Task: estimate the r2SCAN meta-GGA result for La6Mg4Pd13 (space group Im-3m).
Answer: electric field gradient (EFG) Vzz at lanthanum nuclei 6.68 ×10²¹ V/m², La quadrupolar asymmetry parameter ηQ 0.00, magnitude of e²qQ/h at the La site 33.3 MHz, highest zero-field quadrupole resonance frequency of the La nuclei 7.13 MHz, electric field gradient (EFG) Vzz at magnesium nuclei 2.31 ×10²¹ V/m² and Mg quadrupolar asymmetry parameter ηQ 0.00